Mg2Cd2ZnTe5 [Cm]
functional: MACE-MPA-0 (machine-learned potential)
remark: without LO-TO splitting
highest Γ-point phonon frequency: 243 1/cm